Task: estimate the r2SCAN meta-GGA result for radium cobalt nitride (RaCo2N2) (I4/mcm, #140).
Answer: Co 3d orbital occupancy per atom 7.6, DOS-weighted average of E − EF over occupied Co 3d states -2.30 eV, N 2p orbital occupancy per atom 4.3 and DOS-weighted average of E − EF over occupied N 2p states -5.11 eV

Task: estimate the r2SCAN+rVV10 result for C10H16Br2N2O2S (P-1, #2).
Answer: C 2p orbital occupancy per atom 2.7, carbon 2p band centre (filled states only, valence band top at zero) -5.49 eV, H 1s orbital occupancy per atom 0.7, hydrogen 1s band centre (filled states only, valence band top at zero) -5.47 eV, O 2p orbital occupancy per atom 4.7 and oxygen 2p band centre (filled states only, valence band top at zero) -2.95 eV

Q: What does r2SCAN meta-GGA give for La2WO6 (C2/c)?
A: The La 5d orbital occupancy per atom is 1.1, the lanthanum 5d band centre (filled states only, valence band top at zero) is -2.51 eV, the La 4f orbital occupancy per atom is 0.2, the lanthanum 4f band centre (filled states only, valence band top at zero) is -1.42 eV, the W 5d orbital occupancy per atom is 3.1 and the tungsten 5d band centre (filled states only, valence band top at zero) is -4.49 eV.

Task: estimate the r2SCAN+rVV10 result for thallium calcium tantalum oxide (Tl2CaTa2O7) (C2/m, #12).
Answer: Tl 6s orbital occupancy per atom 1.8, thallium 6s band centre (filled states only, valence band top at zero) -3.43 eV, Tl 6p orbital occupancy per atom 0.6, thallium 6p band centre (filled states only, valence band top at zero) -3.55 eV, Ta 5d orbital occupancy per atom 2.4 and tantalum 5d band centre (filled states only, valence band top at zero) -4.53 eV

Q: What does r2SCAN meta-GGA give for barium hafnium tin oxide (Ba2HfSnO6) (Fm-3m, #225)?
A: The Ba 5p orbital occupancy per atom is 5.9, the barium 5p band centre (filled states only, valence band top at zero) is -10.39 eV, the Hf 5d orbital occupancy per atom is 1.9, the hafnium 5d band centre (filled states only, valence band top at zero) is -2.72 eV, the Sn 5s orbital occupancy per atom is 0.6 and the tin 5s band centre (filled states only, valence band top at zero) is -6.25 eV.

Q: What does r2SCAN meta-GGA give for Y3Ir3Ga (Cmcm)?
A: The Y 4d orbital occupancy per atom is 2.0, the DOS-weighted average of E − EF over occupied Y 4d states is -2.63 eV, the Ir 5d orbital occupancy per atom is 8.1, the DOS-weighted average of E − EF over occupied Ir 5d states is -2.76 eV, the Ga 4s orbital occupancy per atom is 1.2 and the DOS-weighted average of E − EF over occupied Ga 4s states is -7.27 eV.

Task: estimate the r2SCAN+U result for strontium iron indium oxide (Sr2FeInO5) (Cmc21, #36).
Answer: Fe 3d orbital occupancy per atom 5.7, iron 3d band centre (filled states only, valence band top at zero) -4.91 eV, In 5s orbital occupancy per atom 0.6, indium 5s band centre (filled states only, valence band top at zero) -4.47 eV, In 5p orbital occupancy per atom 0.7 and indium 5p band centre (filled states only, valence band top at zero) -2.63 eV

Q: What does r2SCAN meta-GGA give for intermetallic MgGa2Al6 (C2/m, #12)?
A: The Ga 4s orbital occupancy per atom is 1.2, the DOS-weighted average of E − EF over occupied Ga 4s states is -5.79 eV, the Ga 4p orbital occupancy per atom is 2.2, the DOS-weighted average of E − EF over occupied Ga 4p states is -4.04 eV, the Al 3p orbital occupancy per atom is 2.1 and the DOS-weighted average of E − EF over occupied Al 3p states is -4.46 eV.

Task: estimate the r2SCAN meta-GGA result for intermetallic CeRuSn (C2/m, #12).
Answer: Sn 5s orbital occupancy per atom 1.3, DOS-weighted average of E − EF over occupied Sn 5s states -7.99 eV, Sn 5p orbital occupancy per atom 2.6 and DOS-weighted average of E − EF over occupied Sn 5p states -2.99 eV

Task: estimate the r2SCAN+rVV10 result for C7H7N5S (C2/c).
Answer: S 3p orbital occupancy per atom 4.4 and sulfur 3p band centre (filled states only, valence band top at zero) -1.40 eV

Task: estimate the r2SCAN+rVV10 result for sodium actinium uranium telluride (Na3Ac2UTe6) (C2/m, #12).
Answer: Te 5s orbital occupancy per atom 1.7, tellurium 5s band centre (filled states only, valence band top at zero) -10.92 eV, Te 5p orbital occupancy per atom 4.7 and tellurium 5p band centre (filled states only, valence band top at zero) -2.54 eV

Q: What does r2SCAN meta-GGA give for intermetallic AgIn6Sn3 (P21/m, #11)?
A: The Sn 5s orbital occupancy per atom is 1.5, the DOS-weighted average of E − EF over occupied Sn 5s states is -6.84 eV, the Sn 5p orbital occupancy per atom is 2.5 and the DOS-weighted average of E − EF over occupied Sn 5p states is -2.82 eV.

Task: estimate the r2SCAN+rVV10 result for MgIn5Te8 (C2).
Answer: In 5s orbital occupancy per atom 1.2, DOS-weighted average of E − EF over occupied In 5s states -7.09 eV, In 5p orbital occupancy per atom 1.7, Te 5s orbital occupancy per atom 1.7, DOS-weighted average of E − EF over occupied Te 5s states -12.34 eV and Te 5p orbital occupancy per atom 4.4

Q: What does r2SCAN meta-GGA give for HgGeF6 (R-3, #148)?
A: The F 2p orbital occupancy per atom is 5.6 and the fluorine 2p band centre (filled states only, valence band top at zero) is -2.14 eV.

Q: What does r2SCAN+U give for CuSn(BO3)2 (P-1, #2)?
A: The Cu 3d orbital occupancy per atom is 9.2, the copper 3d band centre (filled states only, valence band top at zero) is -3.18 eV, the Sn 5s orbital occupancy per atom is 0.7, the tin 5s band centre (filled states only, valence band top at zero) is -7.52 eV, the Sn 5p orbital occupancy per atom is 0.9 and the tin 5p band centre (filled states only, valence band top at zero) is -5.07 eV.

Task: estimate the r2SCAN meta-GGA result for Zr8In2C3N3 (P-3m1, #164).
Answer: Zr 4d orbital occupancy per atom 2.7, DOS-weighted average of E − EF over occupied Zr 4d states -3.18 eV, In 5s orbital occupancy per atom 1.2, DOS-weighted average of E − EF over occupied In 5s states -5.46 eV, In 5p orbital occupancy per atom 2.2 and DOS-weighted average of E − EF over occupied In 5p states -2.50 eV

Q: What does r2SCAN+U give for Rb4NpPu3O12 (I4/mmm)?
A: The Pu 6d orbital occupancy per atom is 1.5, the plutonium 6d band centre (filled states only, valence band top at zero) is -3.03 eV, the Pu 5f orbital occupancy per atom is 4.7, the plutonium 5f band centre (filled states only, valence band top at zero) is -1.55 eV, the O 2p orbital occupancy per atom is 4.7 and the oxygen 2p band centre (filled states only, valence band top at zero) is -2.13 eV.

Q: What does r2SCAN meta-GGA give for intermetallic La12Rh6In (Im-3, #204)?
A: The In 5s orbital occupancy per atom is 1.3, the DOS-weighted average of E − EF over occupied In 5s states is -5.16 eV, the In 5p orbital occupancy per atom is 2.3 and the DOS-weighted average of E − EF over occupied In 5p states is -1.07 eV.

Q: What does r2SCAN+rVV10 give for C12H10Br2O3 (P-1, #2)?
A: The C 2p orbital occupancy per atom is 2.7, the carbon 2p band centre (filled states only, valence band top at zero) is -4.90 eV, the H 1s orbital occupancy per atom is 0.7, the hydrogen 1s band centre (filled states only, valence band top at zero) is -5.58 eV, the O 2p orbital occupancy per atom is 4.5 and the oxygen 2p band centre (filled states only, valence band top at zero) is -3.64 eV.

Q: What does r2SCAN meta-GGA give for PrNiGe (Pnma)?
A: The Ge 4p orbital occupancy per atom is 3.0 and the DOS-weighted average of E − EF over occupied Ge 4p states is -2.43 eV.

Q: What does r2SCAN meta-GGA give for barium gallium aluminum silicide (Ba3GaAlSi2) (Imm2, #44)?
A: The Al 3p orbital occupancy per atom is 2.5, the DOS-weighted average of E − EF over occupied Al 3p states is -2.69 eV, the Si 3p orbital occupancy per atom is 3.7 and the DOS-weighted average of E − EF over occupied Si 3p states is -1.78 eV.

Q: What does r2SCAN+rVV10 give for barium bismuth nitride (Ba3BiN) (Pm-3m, #221)?
A: The Ba 5p orbital occupancy per atom is 6.0, the barium 5p band centre (filled states only, valence band top at zero) is -13.67 eV, the Bi 6s orbital occupancy per atom is 1.8, the bismuth 6s band centre (filled states only, valence band top at zero) is -10.18 eV, the Bi 6p orbital occupancy per atom is 4.8 and the bismuth 6p band centre (filled states only, valence band top at zero) is -1.70 eV.

Task: estimate the r2SCAN+rVV10 result for C2H7N9O3 (P-1, #2).
Answer: C 2p orbital occupancy per atom 2.2, carbon 2p band centre (filled states only, valence band top at zero) -6.40 eV, H 1s orbital occupancy per atom 0.4, hydrogen 1s band centre (filled states only, valence band top at zero) -7.88 eV, O 2p orbital occupancy per atom 4.7 and oxygen 2p band centre (filled states only, valence band top at zero) -3.92 eV

Q: What does r2SCAN meta-GGA give for Cr2GeN (Cmcm, #63)?
A: The Cr 3d orbital occupancy per atom is 4.8, the DOS-weighted average of E − EF over occupied Cr 3d states is -2.74 eV, the Ge 4s orbital occupancy per atom is 1.4, the DOS-weighted average of E − EF over occupied Ge 4s states is -9.31 eV, the Ge 4p orbital occupancy per atom is 2.8 and the DOS-weighted average of E − EF over occupied Ge 4p states is -4.01 eV.

Q: What does r2SCAN meta-GGA give for intermetallic Nb4WMn5 (P4/mmm, #123)?
A: The Nb 4d orbital occupancy per atom is 4.3, the DOS-weighted average of E − EF over occupied Nb 4d states is -3.00 eV, the W 5d orbital occupancy per atom is 4.9, the DOS-weighted average of E − EF over occupied W 5d states is -3.62 eV, the Mn 3d orbital occupancy per atom is 5.9 and the DOS-weighted average of E − EF over occupied Mn 3d states is -2.22 eV.

Task: estimate the r2SCAN+rVV10 result for UHBr6 (P-1).
Answer: U 6d orbital occupancy per atom 2.5, U 5f orbital occupancy per atom 2.8, uranium 5f band centre (filled states only, valence band top at zero) -0.83 eV, H 1s orbital occupancy per atom 0.6, hydrogen 1s band centre (filled states only, valence band top at zero) -5.66 eV and Br 4p orbital occupancy per atom 5.1

Q: What does r2SCAN meta-GGA give for NaVTeO5 (P21/c)?
A: The O 2p orbital occupancy per atom is 4.9 and the oxygen 2p band centre (filled states only, valence band top at zero) is -2.45 eV.

Task: estimate the r2SCAN meta-GGA result for potassium cadmium zinc fluoride (KCdZnF6) (P312, #149).
Answer: F 2p orbital occupancy per atom 5.7 and DOS-weighted average of E − EF over occupied F 2p states -1.96 eV

Task: estimate the r2SCAN meta-GGA result for yttrium tin boride (Y3SnB) (Pm-3m, #221).
Answer: B 2p orbital occupancy per atom 2.6 and DOS-weighted average of E − EF over occupied B 2p states -1.26 eV

Q: What does r2SCAN meta-GGA give for Er2(C2O4)(HPO3)2·4H2O (P-1, #2)?
A: The Er 5d orbital occupancy per atom is 1.1, the erbium 5d band centre (filled states only, valence band top at zero) is -3.43 eV, the H 1s orbital occupancy per atom is 0.5, the hydrogen 1s band centre (filled states only, valence band top at zero) is -5.44 eV, the C 2p orbital occupancy per atom is 1.9 and the carbon 2p band centre (filled states only, valence band top at zero) is -6.14 eV.

Q: What does r2SCAN meta-GGA give for intermetallic LaSc2MgCu4 (R-3m, #166)?
A: The La 5d orbital occupancy per atom is 2.5, the DOS-weighted average of E − EF over occupied La 5d states is -1.65 eV, the La 4f orbital occupancy per atom is 0.1, the DOS-weighted average of E − EF over occupied La 4f states is -1.56 eV, the Sc 3d orbital occupancy per atom is 2.0 and the DOS-weighted average of E − EF over occupied Sc 3d states is -1.72 eV.

Q: What does r2SCAN meta-GGA give for Sc2CuIn (P4/mmm)?
A: The Sc 3d orbital occupancy per atom is 1.9, the DOS-weighted average of E − EF over occupied Sc 3d states is -1.86 eV, the Cu 3d orbital occupancy per atom is 9.7, the DOS-weighted average of E − EF over occupied Cu 3d states is -3.38 eV, the In 5s orbital occupancy per atom is 1.2 and the DOS-weighted average of E − EF over occupied In 5s states is -5.99 eV.